Computed values

compound & symmetry & system & functional & remark & surface formation energy [J m⁻²] \\
\hline
trigonal HgCd$_2$S$_3$ & P3m1, no. 156 & (11$\bar{2}$0) facet, 8.3 Å slab & Stillinger-Weber (force field) & - & 0.83 \\
LaPtPdIn & R3m & (11-20) surface, 9.2 Å film & DFT (r2SCAN) & - & 1.12 \\
hexagonal AlNiPdHf & P$\bar{6}$m2, no. 187 & (11$\bar{2}$0) facet, 6.2 Å slab & hybrid DFT (HSE06) & doubtful: it includes the strain energy of another functional's geometry & 2.04 \\
orthorhombic Pt$_2$Y$_7$Se$_2$ & Imm2, no. 44 & (010) facet, 15.1 Å slab & HSE12 & doubtful: it includes the strain energy of another functional's geometry & 1.51 \\
orthorhombic ZrGe & Cmcm, no. 63 & (010) facet, 5.0 Å slab & PET-MAD-S 1.6 (machine-learned potential) & - & 1.45 \\
tetragonal V$_2$Sc & I4/mmm, no. 139 & (101) facet, 9.0 Å slab & DFT (r2SCAN) & - & 2.02 \\
tetragonal GaAu$_2$CaGe & P4/nmm, no. 129 & (100) facet, 4.3 Å slab & PET-OMAD-S (machine-learned potential) & - & 0.80 \\
orthorhombic Pt$_5$Rh$_2$Fe$_2$ & Fmmm, no. 69 & (001) facet, 11.5 Å slab & DFT-PBEsol & - & 2.41 \\
CdSnSb2 & I-42d & (110) surface, 18.4 Å film & DFT-PBEsol & - & 0.47 \\
trigonal AlAu$_6$La$_2$ & P$\bar{3}$m1, no. 164 & (11$\bar{2}$0) facet, 12.5 Å slab & SevenNet-l3i5 (machine-learned potential) & - & 0.71 \\
hexagonal Sn$_6$V$_6$La & P6/mmm, no. 191 & (10$\bar{1}$1) facet, 8.4 Å slab & hybrid DFT (HSE06) & doubtful: it includes the strain energy of another functional's geometry & 1.46 \\